First-principles data

Cu substituting for Al at the Σ3 (112)[1-10] symmetric tilt grain boundary in CsCl-type NiAl, substituting on the most compressed Al site, one solute atom per 0.80 nm² by r²SCAN (remark: not checked against measurements) => E<sub>seg</sub> relative to a substitutional site in bulk NiAl (negative if bound) 0.01 eV